Calculated properties

We ran DFT (r2SCAN) on Ta3W2Mo3 (space group Immm) (ε_[010] = +0.8%, uniaxial) and found that its maximum first-shell bond length around tungsten is 3.209 Å and its ⟨ε⊥⟩ is -0.254 %.
We ran HSE06+D3 on W2Mo2S2Te5Se (space group Cm) ((001) in-plane biaxial strain of -1.5%) and found that its maximum first-shell bond length around tungsten is 2.700 Å and its strain component in the direction normal to (001) is 0.961 %.
When TaW3Se8 (space group Imm2) (ε_[100] = +0.5%, uniaxial) is calculated with r2SCAN+D3(BJ), the maximum first-shell bond length around tungsten is 2.545 Å and the ⟨ε⊥⟩ is -0.072 %.
We ran DFT (r2SCAN) on W2RuCo5 (space group Amm2) (ε_[010] = +3%, uniaxial) and found that its maximum first-shell bond length around tungsten is 2.651 Å and its ⟨ε⊥⟩ is -0.815 %.
We ran DFT (r2SCAN) on β-WB (space group Cmcm) (+0.8% uniaxial strain along [010]) and found that its maximum first-shell bond length around tungsten is 2.506 Å and its ⟨ε⊥⟩ is -0.267 %.
When ordered W0.75Mo0.25O3 (space group Pmmm) ((010) in-plane biaxial strain of +1.6%) is calculated with DFT (r2SCAN), the maximum first-shell bond length around tungsten is 1.933 Å and the strain component in the direction normal to (010) is -1.224 %.